Simulation summary

Ag₃Sb (Pmmn) (+2% (010) biaxial strain) was studied in r2SCAN meta-GGA, where its density of states within about 0.2 eV of the Fermi level equals 0.206 states/eV per atom.
zinc-blende ZnS (F-43m) (+2% uniaxial strain along [111]) was studied in DFT-LDA (remark: doubtful), where its uniaxial stress, positive in tension equals 2.494 GPa.
BAlSb₂ (R3m) (-0.5% (0001) biaxial strain) was studied in DFT (PBE), where its strain normal to the (0001) plane equals 0.198 %.
Within PET-MAD-S 1.6 (machine-learned potential), Pb2SnCd2Te5 (R3m) is found to have a bulk modulus of 42 GPa.